Computed values

AgNOF6 [R3] / r²SCAN+D4 / density 3.61 g/cm³
MgBaAs2O7 [P-1] / r²SCAN+rVV10 / density 4.52 g/cm³ / energy above competing phases 72 meV/atom / cohesive energy 4.89 eV/atom
InPd3 [Pm-3m] / r²SCAN / density 11.27 g/cm³ / energy above competing phases 30 meV/atom / cohesive energy 4.15 eV/atom / states at Fermi level 0.75 per eV per atom
Ru2LaSi2 [I4/mmm] / r²SCAN+rVV10 / density 7.46 g/cm³ / energy above competing phases -107 meV/atom / cohesive energy 6.39 eV/atom / states at Fermi level 0.38 per eV per atom
CsCl-type PtSc / r²SCAN / density 11.25 g/cm³ / energy above competing phases 15 meV/atom / cohesive energy 6.16 eV/atom / states at Fermi level 0.54 per eV per atom
AgCsCl3 [I4/mmm] / r²SCAN+rVV10 / density 4.29 g/cm³ / energy above competing phases -40 meV/atom / cohesive energy 2.99 eV/atom / states at Fermi level 0.18 per eV per atom
CdF2·2H2O [C2/m] / r²SCAN+D4 / density 3.54 g/cm³ / energy above competing phases 16 meV/atom
IrAg2I6 [R-3] / r²SCAN+rVV10 / density 6.78 g/cm³ / energy above competing phases 19 meV/atom / cohesive energy 2.71 eV/atom / states at Fermi level 1.11 per eV per atom